B3 O6 Sc1 (space group C2) was studied in diffusion Monte Carlo on cohesion (with LDA's fixed nodes, against r2SCAN), where its DMC correction to the cohesive energy equals -0.02 eV/atom.
Ag1 Hg1 Sb1 Se2(100) surface (space group P21/m) was studied in r2SCAN+rVV10 (remark: perhaps lowered by a distortion), where its surface energy σ equals 0.3 J m-2.
H1 O1 Sm1 (space group P4/nmm) was studied in r2SCAN meta-GGA, where its shear modulus of elasticity equals 65 GPa and its E equals 166 GPa.
Li8 N1 Na1 Se3 (space group Pm-3m) was studied in r2SCAN meta-GGA, where its shear modulus of elasticity equals 35 GPa and its E equals 82 GPa.
Within HSE06 hybrid DFT, NaSrAs3O9 (space group P-1) is found to have a computed electronic band gap of 5.2 eV.
Br2 Hg3 Te2 (space group I213) was studied in HSE06 hybrid DFT, where its computed electronic band gap equals 2.5 eV. Measurements on Br2 Hg3 Te2 (I213) find a band gap of 2.7 eV (cubic).
Ca6HfO8 (space group Fm-3m) was studied in G0W0 from r2SCAN (with r2SCAN's spin-orbit coupling added), where its computed lowest direct G₀W₀ quasiparticle gap including SOC equals 6.94 eV and its smallest vertical gap minus band gap by single-shot GW including spin-orbit effects equals 0.00 eV.
Within HSE06 hybrid DFT, Cd1 Hg1 S1 Se1 (space group R3m) is found to have a computed smallest direct gap of 0.74 eV.
Within r2SCAN meta-GGA, N3 Sr1 W1(100) surface (space group P21/c) is found to have an ionization potential of 3.3 eV.
Within r2SCAN meta-GGA, Ba3 Nb2 O7 (space group I4/mmm) is found to have an E_f of -3.1 eV/atom.
Within classical Monte Carlo in a field (on HSE06's couplings and r2SCAN's moments), spinel CdCr2S4 (space group Fd-3m) is found to have a peak isothermal entropy change per unit volume in a 5 T field of 26 mJ/(cm³ K) and a maximum magnetocaloric entropy change per unit mass at 5 T of 6.2 J/(kg K).
La1 Pd2 Sb2 (space group P4/nmm) was studied in r2SCAN meta-GGA, where its net spin moment equals 0.0 μ_B/atom.
As1 Ca2 (space group I4/mmm) was studied in r2SCAN meta-GGA, where its volumetric mass density equals 3.14 g/cc, its formation energy ΔE_cp relative to the most competing phases equals 46 meV per atom, its cohesion energy equals 3.47 eV/atom and its electronic DOS g(E_F) equals 0.17 per eV per atom.
Within HSE06 hybrid DFT, ScO2 (space group C2/m) is found to have a computed electronic band gap of 5.3 eV.
Within HSE06 hybrid DFT, CaMg2As2 (space group P-3m1) is found to have a computed electronic band gap of 1.9 eV.
NaC6H3O4N2·2H2O (space group P-1) was studied in HSE06 hybrid DFT, where its computed electronic band gap equals 4.3 eV.
Within HSE06 hybrid DFT, Ba3 P4 (space group Fdd2) is found to have a computed smallest direct gap of 1.11 eV.
Within r2SCAN meta-GGA, YHfN2 (space group R-3m) is found to have a B_0 of 223 GPa.
BSe2 (space group P21/c) was studied in HSE06+D3, where its E_f equals -0.1 eV/atom.
Within r2SCAN+rVV10, S2 Tl3 (space group Pm) is found to have a mean atomic volume of 29 A^3/atom.
O9 Ti1 V3 (space group C2/m) was studied in r2SCAN+U, where its mean atomic volume equals 12 A^3/atom.
Bi3 Cu1 Hf5 (space group P63/mcm) was studied in r2SCAN meta-GGA, where its shear modulus of elasticity equals 60 GPa and its E equals 154 GPa.
C1 F1 Pa1 (space group R-3m) was studied in HSE06 hybrid DFT, where its computed electronic band gap equals 1.4 eV.
WAlB MAB phase was studied in r2SCAN meta-GGA, where its shear modulus of elasticity equals 160 GPa and its E equals 395 GPa.
Within r2SCAN+DMFT at 600 K with a fixed double counting, FeGa6Si2 (space group P-62m) is found to have a smaller of the magnetic-ion shares of the valence and conduction band edge states in DMFT, taken as 0 when no gap exists or a wide band sets it of 0.00 %.
C1 Mg1 N2 (space group R-3m) was studied in r2SCAN meta-GGA, where its net spin moment equals 0.0 μ_B/atom.
CdBe2Se3 (space group Cc) was studied in derived from G0W0 from HSE06, where its G0W0 correction to the HSE06 band gap equals 0.65 eV.
Within r2SCAN meta-GGA, Rh1 Sc1 Se1 (space group F-43m) is found to have an E_f of -1.2 eV/atom.
Al5 Nb1 Ti2 (space group P4/mbm) was studied in r2SCAN meta-GGA, where its mean atomic volume equals 16 A^3/atom.
Within r2SCAN meta-GGA, Ga6 Hf3 Mn2(010) surface (space group Pmmn) is found to have a surface energy σ of 1.6 J m-2.
Within r2SCAN meta-GGA, pyrochlore Gd2Sn2O7 is found to have a maximum altermagnetic spin splitting of 0.22 eV, an average altermagnetic spin splitting of 0.032 eV and an energy of the lowest non-altermagnetic order relative to the lowest altermagnetic order of 0.0 meV per magnetic atom.
Al1 Co1 Cs1 F6 (space group Imma) was studied in HSE06 hybrid DFT, where its computed electronic band gap equals 5.2 eV.